Simulation summary

Crystal, System, Method, Remark, Enthalpy relative to the separated reactants at 298 K [kJ mol⁻¹]
reactant complex of the gas-phase ligand exchange Cu(P(CH3)3)Cp + Al(CH3)3 → Cu(P(CH3)3)(CH3) + Al(CH3)2Cp, spin multiplicity 1, r2SCAN-D4//ωB97X-D3(BJ), not checked against measurements, -39.5
product-side complex on the gas-phase silylation pathway from Co(CH2CHCH2)(CO)3 + Si2Cl6 to Co(SiCl3)(CO)3 + SiCl3CH2CHCH2, spin multiplicity 1, r2SCAN-D4//ωB97X-D3(BJ), not checked against measurements, -97.8
pre-reactive complex for the protonolysis reaction Al(C2H5)3 + CH3SH → Al(C2H5)2(CH3S) + C2H6 in the gas phase, spin multiplicity 1, PW6B95-D3(BJ)//ωB97X-D3(BJ), not checked against measurements, -63.3
the reactant complex of the gas-phase protolysis YCl3 + HN(CH3)2 → Y(N(CH3)2)Cl2 + HCl, singlet, PBE0-D3(BJ)//ωB97X-D3(BJ), not checked against measurements, -162.0
pre-reactive complex for the protonolysis reaction Ga(C2H5)(NH2)2 + NH3 → Ga(NH2)3 + C2H6 in the gas phase, spin multiplicity 1, PW6B95-D3(BJ)//ωB97X-D3(BJ), not checked against measurements, -51.2
gas-phase complex formed between Ti(CH3)Cl3 and HN(CH3)2 before protolysis releases CH4 and leaves Ti(N(CH3)2)Cl3, spin multiplicity 1, r2SCAN-D4//ωB97X-D3(BJ), not checked against measurements, -67.9
product complex for the gas-phase abstraction reaction HfF4 + SiCl3 → HfF3 + SiCl3F, multiplicity: doublet, PBE0-D3(BJ)//ωB97X-D3(BJ), not checked against measurements; strong spin-orbit coupling is left out, -21.5
intermediate of the gas-phase ligand exchange Cu(P(CH3)3)(acac) + Al(CH3)3 → Cu(P(CH3)3)(CH3) + Al(acac)(CH3)2, "singlet, with both the old and the new bonds, off the path; acac: acetylacetonate", PW6B95-D3(BJ)//ωB97X-D3(BJ), not checked against measurements, -121.7